Calculated properties

Task: estimate the r2SCAN+rVV10 result for La2PtAs (Cmcm).
Answer: elastic constant (C11) 127 GPa, elastic constant (C12) 45.6 GPa, elastic constant (C13) 72.8 GPa, elastic constant (C22) 109 GPa, elastic constant (C23) 59.1 GPa and elastic constant (C33) 119 GPa

Task: estimate the DFT (r2SCAN) result for Ag2CdO4 (I41/amd).
Answer: elastic constant (C11) 149 GPa, elastic constant (C12) 38.7 GPa, elastic constant (C13) 40.5 GPa, elastic constant (C33) 76.0 GPa, elastic constant (C44) 12.4 GPa and elastic constant (C66) 0.3 GPa

Task: estimate the DFT (r2SCAN) result for Y4Rh7Sn6 (Im-3m).
Answer: elastic constant (C11) 215 GPa, elastic constant (C12) 83.1 GPa and elastic constant (C44) 76.4 GPa

Task: estimate the DFT (r2SCAN) result for LiPt2 (Fd-3m).
Answer: elastic constant (C11) 216 GPa, elastic constant (C12) 117 GPa and elastic constant (C44) 99.2 GPa

Task: estimate the DFT (r2SCAN) result for VMoZn4 (F-43m).
Answer: elastic constant (C11) 263 GPa, elastic constant (C12) 61.8 GPa and elastic constant (C44) 89.4 GPa

Q: What does DFT (r2SCAN) give for La6AgIn5 (Cmmm) (remark: elastically unstable)?
A: The elastic constant (C44) is 33.5 GPa, the elastic constant (C55) is 35.5 GPa and the elastic constant (C66) is -1.9 GPa.

Task: estimate the DFT (r2SCAN) result for Nb5Ru (Cmmm).
Answer: elastic constant (C44) 56.0 GPa, elastic constant (C55) 41.3 GPa and elastic constant (C66) 93.2 GPa

Task: estimate the r2SCAN+U result for FePdF6 (R-3).
Answer: elastic constant (C11) 63.8 GPa, elastic constant (C12) -2.3 GPa, elastic constant (C13) 33.3 GPa, elastic constant (C33) 94.4 GPa, elastic constant (C44) 48.4 GPa and elastic constant (C14) -23.3 GPa

Task: estimate the DFT (r2SCAN) result for CaAs2O6 (P-31m).
Answer: elastic constant (C11) 328 GPa, elastic constant (C12) 126 GPa, elastic constant (C13) 59.4 GPa, elastic constant (C33) 158 GPa, elastic constant (C44) 53.7 GPa and elastic constant (C15) 22.0 GPa

Task: estimate the DFT (r2SCAN) result for Hf4GeN2 (Cmcm).
Answer: elastic constant (C11) 327 GPa, elastic constant (C12) 135 GPa, elastic constant (C13) 132 GPa, elastic constant (C22) 296 GPa, elastic constant (C23) 150 GPa and elastic constant (C33) 325 GPa

Task: estimate the r2SCAN+rVV10 result for Ba4SnAs4 (P42/nmc).
Answer: elastic constant (C11) 63.7 GPa, elastic constant (C12) 33.4 GPa, elastic constant (C13) 25.3 GPa, elastic constant (C33) 62.9 GPa, elastic constant (C44) 16.5 GPa and elastic constant (C66) 31.1 GPa

Q: What does DFT (r2SCAN) give for MgHfAs2 (R-3m)?
A: The elastic constant (C11) is 162 GPa, the elastic constant (C12) is 44.0 GPa, the elastic constant (C13) is 54.6 GPa, the elastic constant (C33) is 139 GPa, the elastic constant (C44) is 46.6 GPa and the elastic constant (C14) is 8.6 GPa.

Task: estimate the DFT (r2SCAN) result for AgMg2WO6 (P21/c).
Answer: elastic constant (C46) -6.7 GPa

Task: estimate the DFT (r2SCAN) result for NaNd2RuO6 (P21/c).
Answer: elastic constant (C11) 198 GPa, elastic constant (C12) 103 GPa, elastic constant (C13) 75.6 GPa, elastic constant (C22) 206 GPa, elastic constant (C23) 89.2 GPa and elastic constant (C33) 197 GPa

Q: What does DFT (r2SCAN) give for ScNbSi2 (P2/c)?
A: The elastic constant (C44) is 77.2 GPa, the elastic constant (C55) is 76.2 GPa, the elastic constant (C66) is 63.4 GPa, the elastic constant (C15) is -4.5 GPa, the elastic constant (C25) is -3.5 GPa and the elastic constant (C35) is 2.8 GPa.

Q: What does DFT (r2SCAN) give for LaCuPF (P4/nmm)?
A: The elastic constant (C11) is 211 GPa, the elastic constant (C12) is 51.8 GPa, the elastic constant (C13) is 81.6 GPa, the elastic constant (C33) is 160 GPa, the elastic constant (C44) is 69.7 GPa and the elastic constant (C66) is 53.0 GPa.